Simulation summary

Calculations on TaPdAu4 intermetallic (C2/m, No. 12) with r2SCAN meta-GGA yield a λ at the reflectance dip of 550 nm and a reflectance at the dip of 48 %.
Calculations on Sr2MgAg3Ga4 intermetallic (P-4m2, No. 115) with r2SCAN meta-GGA yield a λ at the reflectance dip of 440 nm and a reflectance at the dip of 41 %.
Calculations on Sr2Ir2Ge2B (C2/m, No. 12) with r2SCAN meta-GGA yield a λ at the reflectance dip of 490 nm and a reflectance at the dip of 35 %.
Calculations on SrCaZnGa intermetallic (Amm2, No. 38) with r2SCAN meta-GGA yield a λ at the reflectance dip of 520 nm and a reflectance at the dip of 48 %.